Calculated properties

A H_i center in 3C-silicon carbide (charge +1) was studied in r²SCAN + T-matrix (remark: not checked against measurements; the defect's scattering is probably a little low; a weak resonance can come from the cell's size; rough, as an atom is too loosely held to be harmonic; its structure depends on the supercell's size), where its frequency of resonant phonon scattering equals 2.0 THz.